First-principles data

At the SOGGA11 level, ordered AlP0.625As0.375 (Amm2, orthorhombic) (Amm2 order with 54% unlike pairs) shows a relative energy vs. the Amm2 ordering with 38% heteroatomic pairs of 0.317 meV atom⁻¹.